{"formula": "ordered Hf0.8Ti0.2C", "sg": "I4/m", "xc": "r2SCAN", "average volume of hafnium atoms by Bader partitioning [Å3]": 10.9, "average volume of titanium atoms by Bader partitioning [Å3]": 8.5, "average volume of carbon atoms by Bader partitioning [Å3]": 13.7}